{"formula": "cubic Y2O3", "sg": "No. 206", "case": "N substitutional on O, charge +3, spin 1, about C1 symmetry, nucleus: O with 1 N at 1.26 Å and 3 Y at 2.38 to 2.65 Å, 1.26 Å from the atom with the most spin", "xc": "DD-PBE0 on HSE06 geometries", "remark": "this charge is never the stable one", "isotropic part of the ¹⁷O hyperfine tensor [MHz]": -24.5, "anisotropic ¹⁷O hyperfine coupling constant b (A∥ = a + 2b) [MHz]": 24.1, "nuclear quadrupole coupling constant of ¹⁷O [MHz]": -7.87, "spin density integrated over the atom's Voronoi cell [electrons]": 0.527}
{"formula": "the gas-phase dissociative ionization e⁻ + AlH3(OMe2) → AlH3⁺ + Me2O + 2 e⁻", "xc": "r2SCAN-D4//ωB97X-D3(BJ)", "remark": "not checked against measurements", "reaction threshold energy from thermochemistry at 0 K [eV]": 11.17}
{"formula": "Y-doped polar orthorhombic (Pca2_1) ZrO2 with Y on 6.25% of cation sites, compensating vacancies on 1.56% and uncompensated vacancies on 1.56% of the O sites", "case": "no applied stress, one quasirandom Zr30Y2O62 supercell, lowest-energy route found for polarity inversion of 32 f.u., path unconstrained", "xc": "HSE06 on r2SCAN+rVV10 geometries", "remark": "not checked against measurements; a path that begins at a vacancy wasn't tried", "ΔE_sw (switching barrier) [meV per formula unit]": 33.3}
{"formula": "one H2S molecule on a defect-free, unsupported hexagonal SiO2 bilayer membrane", "xc": "transition-state theory on RPBE-D3(0) on r2SCAN+rVV10 geometries", "remark": "not checked against measurements; rough, by a factor of ten or more; no tunnelling", "per-pore rate of crossing the membrane barrier as log₁₀(r/s⁻¹), from the free gas at 25 °C and 1 bar": -36.2, "per-pore rate of crossing the membrane barrier as log₁₀(r/s⁻¹), from the free gas at 400 °C and 1 bar": -13.7}
{"formula": "pyridine adsorbed on Si(100)-(2×1), with one H on each dimer atom", "case": "intact molecule, surface coverage 0.85 nm^-2", "xc": "CCSD(T)-corrected RPA+rSE//r2SCAN+rVV10", "remark": "not checked against measurements", "adsorbate binding energy E_b (more negative = stronger binding) [eV]": -0.30}
{"formula": "gaseous TiCl4(NMe3)", "case": "name: tetrachloro(trimethylamine)titanium", "xc": "binary-encounter-Bethe (BEB) theory on Hartree-Fock orbitals with an ωB97M-V threshold", "remark": "not checked against measurements; Hartree-Fock's electronic state may differ from DFT's", "total electron-impact ionization cross section at 100 eV [Å²]": 24.4, "total electron-impact ionization cross section at 200 eV [Å²]": 19.3, "total electron-impact ionization cross section at 500 eV [Å²]": 11.3, "total electron-impact ionization cross section at 1000 eV [Å²]": 6.84}
{"formula": "gas-phase reaction SiCl3(OSiH3) → SiCl3 + OSiH3", "xc": "ωB97M(2)//PBE0-D3(BJ)", "remark": "not checked against measurements", "bond dissociation enthalpy, ΔH_298 [kJ/mol]": 566.3}
{"formula": "splitting of surface-bound MoCl5 into adsorbed MoCl4 and one chlorine adatom on the silicon-terminated (112) face of tetragonal MoSi2 precovered with 7.3 hydrogen atoms per square nanometer", "case": "lateral cell area: 1.24 nm²", "xc": "optB88-vdW//rev-vdW-DF2", "remark": "the same calculation in rev-vdW-DF2 missed its lab check on clean surfaces' barriers; the surface itself rearranges; the layer rearranges into a higher form than its reference, and a lower one may exist", "apparent activation barrier, referenced to the gas-phase reactant [eV]": -1.85}
{"formula": "a-In–Ga–Zn–O with cation ratio In:Ga:Zn = 2:1:1", "case": "O atom (bonded to 3 In; 3.04 Å from the defect) at an O vacancy (charge 0; the missing O was bonded to 3 In; nearest metals In at 1.7 Å, In at 1.9 Å, In at 2.3 Å, In at 3.1 Å and Ga at 3.3 Å)", "xc": "r2SCAN", "remark": "such values missed their lab check; a learned potential made the glass", "C_Q(¹⁷O) [MHz]": 3.82, "quadrupolar asymmetry": 0.47}
{"formula": "Co3 cluster adsorbed on clean TiN(100)", "case": "putative global minimum, unreacted with the surface", "xc": "r2SCAN+rVV10", "remark": "this method missed its lab check; the reference is hcp Co, though this method puts fcc lower", "E_form per atom (vs. bulk metal) [eV]": 1.80}
{"formula": "reaction Mo(acac)3* + O* → Mo(acac)2* + CH3C(O)2CHC(CH3)O* on Mo(110)", "case": "acac: acetylacetonate", "xc": "r2SCAN+rVV10//rev-vdW-DF2", "remark": "this method puts whole depositions too far uphill", "reaction energy E_rxn, non-interacting separate adsorbates [eV]": 0.26}
{"formula": "a-In–Ga–Zn–O with cation ratio In:Ga:Zn = 4:2:3", "case": "O atom (bonded to 2 In and 1 Ga; 2.56 Å from the defect) at an O vacancy (charge +2; the missing O was bonded to 2 In and 2 Ga; nearest metals Ga at 2.3 Å, In at 2.3 Å, Ga at 2.6 Å, In at 2.6 Å and In at 3.4 Å)", "xc": "LAK on r2SCAN geometries", "remark": "such values missed their lab check; a learned potential made the glass", "C_Q(¹⁷O) [MHz]": 4.64}
{"formula": "gas-phase reaction SiH3(NH2) → SiH2(NH2) + H", "xc": "a collision-limit estimate on ωB97M(2)//PBE0-D3(BJ)", "remark": "not checked against measurements", "upper bound on log10(k∞/s⁻¹) at 200 °C": -25.5, "upper bound on log10(k∞/s⁻¹) at 300 °C": -18.1, "upper bound on log10(k∞/s⁻¹) at 400 °C": -12.9}
{"formula": "CH3NH2* dissociation to CH3NH* + H* on the CoAl(110) surface exposing both Al and Co", "xc": "r2SCAN+rVV10//rev-vdW-DF2", "remark": "the same calculation in rev-vdW-DF2 missed its lab check; the slab's lower magnetic state isn't used", "activation energy from the adsorbed reactant [eV]": 0.96, "apparent activation barrier, referenced to the gas-phase reactant [eV]": -0.33}
{"formula": "one Bi adatom on freestanding monolayer h-BN with a ring vacancy of six atoms whose 6 edge atoms each bear one H", "case": "at the site where it adsorbs", "xc": "r2SCAN+rVV10", "remark": "this method missed its lab check", "distance from the sheet's mid-plane [angstrom]": 2.89}
{"formula": "InGaZnO4 (indium gallium zinc oxide)", "sg": "No. 10", "case": "complex of a Sn substitutional on In and a N substitutional on O, Ga and Zn ordered in rows, charge 0, on the O site with 1 Ga at 1.94 Å and 3 In at 2.21 to 2.23 Å and the In site with 6 O at 2.17 to 2.23 Å, atom: Sn with 1 N at 2.09 Å and 5 O at 2.11 to 2.17 Å, part of the defect", "xc": "PBEsol ΔSCF on r2SCAN geometries", "remark": "such values missed their lab check, which had only other elements", "Sn 3d XPS chemical shift vs. Sn on the Ga site (q = +1) [eV]": -0.94}